Calculated properties

compound  method  remark  valence offset (film less substrate) [eV]  conduction offset (film less substrate) [eV]
Al₄C₃(0001)/ScAl₃N₄(010) [wurtzite (11-20)] junction  r²SCAN+rVV10 with HSE06 band edges  -  1.41  -1.48
BaO(100)/BaZnF₄(010) junction  r²SCAN+rVV10 with HSE06 band edges  -  4.17  0.226
KN₃(001)/Si(100) junction  r²SCAN+rVV10 with HSE06 band edges  -  -1.85  2.55
BaS(100)/hexagonal BN(0001) junction  r²SCAN+rVV10 with HSE06 band edges  -  1.94  -0.517
P-4m2 AlGaAs2(100) [zincblende (110)] on P4/nmm BiOBr(001), fit 2  r²SCAN+rVV10 with HSE06 band edges  -  2.73  1.68
InP(110)/TeO₃(112̄0) junction  r²SCAN+rVV10 with HSE06 band edges  -  2.48  0.714
Sm₂O₂Te(101)/TiO₂(110) (P4₂/mnm) junction  r²SCAN+rVV10 with HSE06 band edges  4f levels left out  2.79  1.44
cubic C(110)/AlSb(110) junction  r²SCAN+rVV10 with HSE06 band edges  -  0.171  3.92
YNiSb(100)/LaSF(001) junction  r²SCAN+rVV10 with HSE06 band edges  -  2.48  0.529
cubic ZrO₂(111)/Zn₂SnO₄(101) [spinel (111)] junction  r²SCAN+rVV10 with HSE06 band edges  -  -2.50  -0.316
MgSe₂(110)/cubic ZnS(110) junction  r²SCAN+rVV10 with HSE06 band edges  -  0.566  -0.172
Bi₄O₇(010)/TlInSe₂(100) junction  r²SCAN+rVV10 with HSE06 band edges  -  -0.107  1.04